DFT results

Calculations on tetragonal (P42/nmc) HfO2 with Er on 18.8% of the cation sites and compensating vacancies on 4.69% of the O sites (stress-free, one quasi-random Hf26Er6O61 cell) with PBEsol (remark: the same calculation in r2SCAN+rVV10 missed its lab check; the tetragonal cell is distorted, and is tetragonal only on average; the cell is held, and may deform if free; nearer to cubic than to tetragonal) yield a mean static dielectric constant at fixed strain of 39.7, a smallest principal component of the clamped static dielectric tensor of 26.5, a second-largest principal static permittivity at constant strain of 30.2 and a largest principal static dielectric constant at fixed strain of 62.3.
With PBEsol, we obtain for Hf5Si3 (P6_3/mcm) (DFT-r2SCAN optimised crystal structure) a G/A (ballistic) across (0001) of 0.377 ×10¹⁵ S/m², a G/A (ballistic) across (10-10) of 0.267 ×10¹⁵ S/m², a G/A (ballistic) across (11-20) of 0.266 ×10¹⁵ S/m² and a G/A (ballistic) across (10-11) of 0.360 ×10¹⁵ S/m².
With r²SCAN with semicore states, we obtain for an In atom (bonded to 5 O at 2.07 to 2.24 Å) in amorphous InGaZnO4 (undefected host, quenched structure no. 3) (remark: such values missed their lab check, which had only other elements; a learned potential made the glass) a ¹¹⁵In nuclear quadrupole coupling constant (C_Q) of 304 MHz.
With RPBE//r²SCAN+rVV10, we obtain for the reaction SiH2Cl2(g) → SiHCl2* + H* (dissociative adsorption; SiHCl2 goes to the Ge atom and H to the Si atom) at two neighbouring rebonded atoms at a step's foot (bare Si and bare Ge) on H-covered Si(001)-(2×1) with rebonded SB step edges, apart from the reacting sites (A = 4.73 nm² per surface cell) (remark: not checked against measurements) an E_ads of the unreacted molecule (negative = bound) of 0.04 eV and a reaction energy relative to the separated reactants of -1.72 eV.
With PBEsol, we obtain for Si occupying one Mo lattice site in an a-SiO2 stack with Mo(110) top and bottom electrodes and excess O at an areal density of 1.8 nm⁻² (electrode surface layer at interface 1, local coordination 6×Mo + 2×O, areal concentration 8.9×10¹³ cm⁻²) (remark: one site in one model; includes another atom's leaving its site) a qB(Si), the net Bader charge of -0.38 e.
Calculations on the transition state of the gas-phase silylation InCp + SiH4 → In(SiH3) + CpH (singlet path) with ωB97X-D3(BJ) yield a bond-breaking In···C distance of 2.93 Å, a Mayer bond order for the In-C bond being cleaved of 0.54, a bond-breaking H···Si distance of 1.81 Å, a Mayer bond order for the H-Si bond being cleaved of 0.50, a d(In–Si) of the forming bond of 2.90 Å and a Mayer's bond order for the nascent indium-silicon bond of 0.41.
With DD-PBE0 on HSE06 geometries, we obtain for N on O's site next to interstitial Cu in alpha-quartz SiO2 (P3221) (charge -1, spin 1/2, about C1 symmetry, nucleus: Cu with 1 N at 1.90 Å, 1 Si at 2.31 Å and 1 O at 2.36 Å, part of the defect and with the most spin) (remark: transition-metal guests' couplings missed their lab check; this charge is never the stable one) an isotropic hyperfine coupling constant a_iso for ⁶³Cu of 2393 MHz and an anisotropic part (A∥ − A_iso)/2 of the ⁶³Cu hyperfine interaction of 49.9 MHz.
Calculations on a substitutional I impurity at a lattice site 1.8 Å beneath the (100) surface of Ir (relaxed I position: off-site) with BEEF-vdW on rescaled rev-vdW-DF2 geometries (remark: the same calculation in rev-vdW-DF2 missed its lab check on pure metals; the real surface reconstructs, unlike this one; metastable, as the impurity lies over 1 eV lower away from the site) yield an incorporation energy of I in place of Ir (I supplied by gaseous HI minus ½ H2, displaced atom going to crystalline Ir) of 3.69 eV and an E_seg (vs. equivalent site 3.8 Å deep, negative when this site is preferred) of -0.78 eV.
With binary-encounter-Bethe (BEB) theory on Hartree-Fock orbitals with an ωB97M-V threshold, we obtain for gaseous TaH2Cl3 (name: trichlorodihydridotantalum) (remark: not checked against measurements; Hartree-Fock's electronic state may differ from DFT's) an electron-impact ionisation rate coefficient for Maxwellian electrons at kT = 2 eV of 1.8e-16 m³/s, an electron-impact ionisation rate coefficient for Maxwellian electrons at kT = 3 eV of 2e-15 m³/s, an electron-impact ionisation rate coefficient for Maxwellian electrons at kT = 5 eV of 1.6e-14 m³/s and an electron-impact ionisation rate coefficient for Maxwellian electrons at kT = 10 eV of 9.1e-14 m³/s.
With PBE0-D3(BJ)/SMD//B3LYP-D4, we obtain for the aqueous cleavage of the Si-N bond of SiH3-NHSiH3 (a cluster model of hydrogen-rich nitride or polysilazane) by HF with H3O⁺ (3 further explicit waters, etchant at 1 mol/L, its parts already together, associative path) (remark: this method missed its lab check; the change with temperature is unreliable; ωB97M-V's Si-N barriers are far below those from measured etch rates) a log₁₀(k_TST/s⁻¹) per bond (80 °C, [preassociated etchant] = 1 M) of 6.8.
With r²SCAN+rVV10, we obtain for the reaction MoCl5 → MoCl5* (between the inhibitors) at a full inhibitor layer of 1-octanethiol (bound by OctSH → C8H17S* + ½ H2; 5.9 per nm²), less one molecule per cell, on clean molybdenum (110) surface (A = 1.54 nm² per cell) (remark: not checked against measurements; the inhibitors move aside, over an unknown barrier; the reference layer relaxed to a lower form; the top may be a constrained point on the way into the layer) an ETS relative to the separated reactants of -0.55 eV.
Calculations on H atom transfer from adsorbed CH3 to the Si-terminated (112) surface of tetragonal MoSi2, leaving CH2* with RPBE//rev-vdW-DF2 (remark: the surface itself rearranges) yield an Ea from the adsorbed reactant of 1.73 eV.
With r2SCAN, we obtain for B migration by the interstitial mechanism in TiN (Fm-3m) (at the highest saddle for diffusion in three dimensions, B next to 2 N) a lower local-mode energy ħω_⊥ of boron transverse to the path (frozen host) of 102 meV and a ħω of B (stiffer of two modes perpendicular to the path, fixed host) of 152 meV.
Calculations on HfI4 on fluorinated alpha-Al2O3(0001) with 15.3 bridge-bonded F per nm² (molecularly adsorbed at 0.73 per nm²) with HSE06-D3//r²SCAN+rVV10 (remark: not checked against measurements) yield an energy of adsorption, negative when adsorption is favorable of -0.80 eV.
With HSE06 on r²SCAN+rVV10 geometries, we obtain for polar orthorhombic (Pca21) ZrO2 with Mg on 3.12% of the cation sites and compensating vacancies on 1.56% of the O sites ((001) film at -2% biaxial strain, one quasi-random Zr31MgO63 cell, uniform polarization reversal with oxygen crossing the cation planes, through Pbcm) (remark: not checked against measurements) an energy barrier for polarization reversal of 142.6 meV per formula unit.
With r2SCAN, we obtain for In on Ga's site next to a vacancy of N in wurtzite GaN (P63mc) (charge +1, atom: N with 3 Ga at 1.92 to 1.94 Å and 1 In at 2.16 Å, 2.2 Å from the defect) (remark: the vacancy's electrons may be shared out unevenly) a ground-state Bader charge of N of -1.59 e and a change in N Bader charge relative to the perfect crystal of 0.02 e.